α-cristobalite SiO2(101) with 4.9 single silanols per nm², reaction Ge-O-H* + SiH3(NiPr2) → Ge-O-SiH3* + HNiPr2 (next cycle's ligand exchange; following O-H* + GeCl4 → O-GeCl3* + HCl and then O-GeCl3* + H2O → O-GeCl2(OH)* + HCl and then O-GeCl2(OH)* + H2O → O-GeCl(OH)2* + HCl and then O-GeCl(OH)2* + H2O → O-Ge(OH)3* + HCl; the grafted Ge is bonded to one O of the surface), 1.63 nm² cell by r2SCAN+rVV10 (remark: the saddle covers only a later part of the step; so low a frequency is only rough) -> lower bound on the transition state's imaginary frequency 71 cm-1
hydroxylated α-Al<sub>2</sub>O<sub>3</sub>(0001) with 15.3 bridging OH per nm², reaction O-AlMeCl* + H2O2 → O-AlCl(OMe)* + H2O (oxidant's insertion; following O-H* + AlMe2Cl → O-AlMeCl* + CH4; the grafted Al is bonded to one O and two OH of the surface), 1.37 nm² surface cell by r2SCAN+rVV10 (remark: a structure isn't fully relaxed) -> lower bound on the transition state's imaginary frequency 315 cm-1
bare monoclinic-phase HfO<sub>2</sub>(-111), reaction TaCl5 → TaCl4* + Cl* (dissociative adsorption), 1.31 nm² surface cell by r2SCAN+rVV10 (remark: so low a frequency is only rough) -> lower bound on the transition state's imaginary frequency 79 cm-1
bare a-InGaZnO<sub>4</sub>, etch step (*Br)(*OH)GaBr2 → the surface without it + GaBr3(g) (GaBr3 leaving; once the site has reacted with 3 HBr), site: Ga, initial bonds: O 1.93 Å, Br 2.28 Å, Br 2.28 Å, Br 2.39 Å, bond broken: 1.93 Å, cell area: 1.16 nm² by r2SCAN+rVV10 (remark: it's only for a move to another site; one patch of a glass that a learned potential made; the saddle may be that of another motion; so low a frequency is only rough) -> lower bound on the transition state's imaginary frequency 18 cm-1
slab of Ge(111) whose top-layer atoms are each capped with one H, etch step (*Ge)GeH3 + H2O(g) → *GeH + GeH3(OH)(g) (H2O breaking the last Ge-Ge back bond), 1.25 nm² supercell by r2SCAN+rVV10 (remark: so low a frequency is only rough) -> lower bound on the transition state's imaginary frequency 139 cm-1
slab of Si(111) whose top-layer atoms are each capped with one H, etch step (*Si)GeH2(OH) + HF(g) + H2O(g) → *SiH + GeH2F(OH)(g) + H2O(g) (HF breaking the last Ge-Si back bond, with H2O as the proton's relay), 1.15 nm² supercell by r2SCAN+rVV10 (remark: the reference surface relaxed to a lower form; the saddle covers only part of the step) -> lower bound on the transition state's imaginary frequency 231 cm-1
fluorinated wurtzite ZnO(10-10) at an F density of 11.9 per square nanometre, etch step HF(g) → F (on 3 Zn) + H (on 1 O), with the surface's O-Zn parted (HF splitting its H-F bond, starting over Zn and O), 1.34 nm² supercell by r2SCAN+rVV10 (remark: the saddle covers only a later part of the step; the surface is metastable, as it has a lower form; so low a frequency is only rough) -> lower bound on the transition state's imaginary frequency 57 cm-1
otherwise Cl-passivated Si(001)-(2 × 1) surface, reaction I* + H* → HI(g) (recombinative desorption) at the two atoms of one dimer (Ge-I and Ge-H), 2.36 nm² surface cell by r2SCAN+rVV10 (remark: so low a frequency is only rough) -> lower bound on the transition state's imaginary frequency 86 cm-1
bare (010) surface of β-Ga<sub>2</sub>O<sub>3</sub>, etch step (*F)(*O)2(*OH)GaF2 → the surface without it + GaF3(g) (GaF3 leaving; once the site has reacted with 3 HF), 1.37 nm² supercell by r2SCAN+rVV10 (remark: it's only for a move to another site; the saddle may be that of another motion; the surface is metastable, as it has a lower form; so low a frequency is only rough) -> lower bound on the transition state's imaginary frequency 56 cm-1
bare anatase TiO2(101), reaction Zr(NMe2)4 → Zr(NMe2)3* + NMe2* (dissociative adsorption), 1.16 nm² cell by r2SCAN+rVV10 (remark: crowded by its periodic images; the saddle covers only a later part of the step; so low a frequency is only rough) -> lower bound on the transition state's imaginary frequency 27 cm-1